{"compound": "In2AlN3", "space_group": "P3m1", "system": "Hg_Al defect, substitution level 1/4", "method": "r2SCAN", "net spin moment of the cell [μB]": 1, "largest spin moment on one atom [μB]": 0.384}
{"compound": "Mg3Zn3S2Se4", "space_group": "P-4m2", "system": "Fe substituting for Zn (next to 2 S and 2 Se), 16.7% Fe", "method": "PBEsol", "net spin moment of the cell [μB]": 4, "largest spin moment on one atom [μB]": 3.222}
{"compound": "Hf3SSe5", "space_group": "P3m1", "system": "neutral V_Hf defect (site 3 of 3), 63-atom supercell", "method": "r2SCAN+rVV10", "remark": "doubtful: the moment doesn't fit the electron count, so bands are partly filled on this k-mesh", "net spin moment of the cell [μB]": 2.366, "largest spin moment on one atom [μB]": 0.219}
{"compound": "lithium metagermanate", "space_group": "Cmc21", "system": "Cl_O defect (4-fold site), substitution level 1/18", "method": "r2SCAN", "net spin moment of the cell [μB]": 1, "largest spin moment on one atom [μB]": 0.152}
{"compound": "LuYO3", "space_group": "P3m1", "system": "Zr_Lu defect, 1-in-6 doping, with +1% equibiaxial strain parallel to (0001)", "method": "PBE", "remark": "doubtful: the moment doesn't fit the electron count, so bands are partly filled on this k-mesh", "net spin moment of the cell [μB]": 0.862, "largest spin moment on one atom [μB]": 0.589}
{"compound": "GeSiO4", "space_group": "P21/c", "system": "Bi_Ge defect, substitution level 1/8", "method": "PBE", "net spin moment of the cell [μB]": 0.997, "largest spin moment on one atom [μB]": 0.136}
{"compound": "CdCl2-type cadmium bromide", "system": "neutral V_Cd defect, 36-atom supercell", "method": "r2SCAN+D3(BJ)", "net spin moment of the cell [μB]": 2, "largest spin moment on one atom [μB]": 0.194}
{"compound": "barium calcium tungstate", "space_group": "I4/m", "system": "neutral V_Ba defect, 40-atom supercell", "method": "r2SCAN", "remark": "doubtful", "net spin moment of the cell [μB]": 2, "largest spin moment on one atom [μB]": 0.153}